Simulation summary

Within r2SCAN, the yttrium niobium silicide YNbSi [#129] is found to have an enthalpy of formation of -0.72 eV per atom.
Within r2SCAN+rVV10, KCaPO$_{4}$ [#156] is found to have a calculated VBM–CBM gap of 5.50 eV.
gallium-doped germanium grown at 600 °C with a dopant concentration of 10^19.2 cm⁻³ was studied in VASP (PBEsol with hybrid band edges), where its log₁₀(p/cm⁻³) equals 19.20, its base-10 logarithm of the equilibrium solubility in cm⁻³ equals 20.39 and its supersaturation Δμ equals -0.541 eV.
Within r2SCAN, SmPdAu3 [Cm] (remark: 4f moments left out) is found to have a net magnetization of 0.00 μ_B/atom.
Within HSE (32% exact exchange), Al$_{38}$Ga$_{8}$In$_{2}$N$_{48}$:Sn at a strain of +2% is found to have a mixing energy with respect to the strain-free binaries of 37 meV per cation.
Within r2SCAN, CaLaGaGeN$_{4}$ [#82] (no spin) is found to have a calculated minimum vertical gap between the valence and conduction bands of 3.01 eV.
Within HSE06, Zn$_{3}$(PO$_{4}$)$_{2}$ [#14] is found to have a calculated VBM–CBM gap of 5.52 eV.
Within PBE, Cs2Ni3RhAs4 [P-4m2] is found to have a mass density of 5.88 g/cm3, a signed distance to the hull of all other phases (positive above) of 22 meV/atom, a cohesive energy E$_{c}$ of 3.76 eV per atom and a density of states at the Fermi energy of 0.60 per eV per atom.
Within r2SCAN, interstitial H in α-Al2O3 [R-3c] is found to have a binding energy (BE) of one additional H atom of -3.62 eV, a volume change on inserting one H atom of 2.6 Å³ and a net cell magnetic moment change ΔM for one added H atom of 1 μ_B.
Within r2SCAN, MoP2 [C2/m] is found to have a mass density of 5.97 g/cm3, a signed distance to the hull of all other phases (positive above) of 36 meV/atom and a density of states at the Fermi energy of 0.22 per eV per atom.
TlBi(PO$_{4}$)$_{2}$ [#6] was studied in r2SCAN+rVV10, where its calculated VBM–CBM gap equals 0.54 eV.
Within RPBE, a (0 0 1)-oriented surface of Ni-Cu-Zn compound NiCuZn [#99] is found to have an adsorption energy of atomic carbon at the GGA-RPBE level of 2.55 eV, an adsorption energy of atomic oxygen at the GGA-RPBE level of 0.53 eV and a carbon adsorption energy minus oxygen adsorption energy calculated with the RPBE functional of 2.01 eV.
the beryllium cobalt oxide BeCo$_{2}$O$_{4}$ [#164] was studied in r2SCAN, where its bulk modulus K equals 240 GPa.
Within PBE, a (0 0 1)-oriented surface of Y-In compound Y$_{3}$In$_{5}$ [#63] is found to have a surface formation energy of 0.93 J/m^2.
The (331) surface of fluorite-type PtSn2 [Fm-3m] was studied in r2SCAN+rVV10, where its surface formation energy equals 0.85 J/m^2.
Pb$_{3}$ZnSnGe$_{4}$O$_{14}$ [#1] was studied in r2SCAN, where its volume per atom equals 14.0 A^3/atom.
Within r2SCAN energies of spin-polarised determinants, the singly positively charged ClV defect in cubic SiC with one Sn and one Ge on side sites and another Sn on a back site at a strain of (−0.8%, +2%, 0%) is found to have a singlet energy relative to the triplet of 0.091 eV.
K$_{3}$SbO$_{4}$ [#13] was studied in r2SCAN+rVV10, where its mass density equals 3.96 g/cm3, its signed distance to the hull of all other phases (positive above) equals 25 meV/atom and its cohesive energy E$_{c}$ equals 3.88 eV per atom.
Within PBE surface energies in the Wulff construction, YAg (B$_{2}$) (Ag richness: 0.2) is found to have an area fraction of {100} facets of 12.7 %.
Within HSE06, Ba2ZnMoO6 [Fm-3m] is found to have a calculated minimum vertical gap between the valence and conduction bands of 3.67 eV.
Within Quantum ESPRESSO (PBE, charged gate), Br|Si3|H at −1.5% strain with 17×10¹² holes per cm² is found to have a Stark contribution to the band-gap shift of 31 meV and a capacitance equivalent thickness of 1.37 nm.
4H-SiC, doped with 10^20.25 cm⁻³ Al, grown at 2200 °C with anion share 1 was studied in HSE06 defect energies in mass action, where its log₁₀(p/cm⁻³) equals 19.29, its log₁₀(compensating charge density/cm⁻³) equals 17.41 and its supersaturation Δμ equals -0.0486 eV.
Within HSE06, TlGa$_{4}$As$_{3}$S$_{2}$ [#115] is found to have a calculated minimum vertical gap between the valence and conduction bands of 1.20 eV.
Within r2SCAN+rVV10, Si(BO$_{3}$)Cl [#9] (orbitals: B Cl O Si) is found to have a calculated offset of the lowest direct gap above the band gap E$_{g}$ in a free-standing single layer of 0.04 eV, an ionisation energy of a free-standing layer of 8.47 eV, a vacuum level offset ΔE$_{vac}$ between the two sides of an isolated layer of 0.00 eV, a calculated ΔE$_{g}$ (free-standing 1L − bulk) of 0.34 eV and a net magnetic moment per unit area of a freestanding monolayer of 0 μB per nm².